compound & space group & theory & modulus of rigidity (G) [GPa] & modulus of elasticity [GPa] \\
\hline
Sc$_{2}$Pt$_{3}$Si$_{5}$ & Cmc2$_{1}$, no. 36 & r2SCAN & 66 & 174 \\